DFT results

Task: estimate the r²SCAN+U result for YMnGeO5 in P-1, No. 2.
Answer: nearest-neighbour Ge–O distance 1.74 Å, nearest-neighbour Mn–O distance 1.86 Å and nearest-neighbour Y–O distance 2.21 Å

Task: estimate the r²SCAN result for TiCrMn in Imma, No. 74.
Answer: resistivity–mean free path product along the worst axis 16.3 ×10⁻¹⁶ Ω m² and current spin polarisation P -3 %

Q: What does r²SCAN give for Zr6AgIn5 in Cmmm, No. 65?
A: The average Zr Bader charge is 0.91 e, the average Ag Bader charge is -1.06 e and the average In Bader charge is -0.88 e.

Task: estimate the r²SCAN result for BaCu9Si4 in I4/mcm, No. 140.
Answer: interband ε_2 at 0.5 eV 41, interband ε_2 at 0.75 eV 47, interband ε_2 at 1 eV 47, interband ε_2 at 1.25 eV 34, interband ε_2 at 1.5 eV 27 and interband ε_2 at 2 eV 25

Q: What does r²SCAN give for K2ZnPt2O6 in C2/m, No. 12?
A: The conduction-band density-of-states effective mass is 3.5 m₀, the CB effective density of states at 300 K is 1.7e+20 cm⁻³, the energy offset of the second conduction band from the first is 0.44 eV, the hole effective mass is 6.4 m₀, the effective hole mass for density of states calculations is 7.1 m₀ and the 300 K effective density of valence-band states N_V is 4.8e+20 cm⁻³.

Q: What does r²SCAN give for V12Co3Ni in Pmmm, No. 47?
A: The unscreened free-carrier plasma energy ħω_p is 2.80 eV, the minimum Drude plasma frequency over polarization directions is 2.71 eV, the lowest plasmon frequency is 11.67 eV, the Q_LSP (−ε′/ε″) at 633 nm is 0.32, the absorptance averaged over the solar spectrum in the opaque limit is 31 % and the luminous transmittance of a 10 nm thick film is 11 %.

Q: What does r²SCAN give for Sc2Sb in P4/nmm, No. 129?
A: The modulus of rigidity (G) is 46.9 GPa, the Young's modulus of elasticity is 117 GPa, the Poisson ratio is 0.25, the calculated density is 5.04 g/cm^3, the bulk modulus (K) is 76.4 GPa and the elastic anisotropy index Aᵁ is 0.31.

Q: What does r²SCAN give for TiCu4Zn5 in P4/mmm, No. 123?
A: The free-carrier plasma frequency is 6.18 eV, the root-mean-square Fermi velocity is 7.80 ×10⁵ m/s, the ρ·λ is 10.7 ×10⁻¹⁶ Ω m², the ħω_p,min is 4.69 eV, the maximum plasma frequency is 6.81 eV and the ρλ product along the best axis is 9.07 ×10⁻¹⁶ Ω m².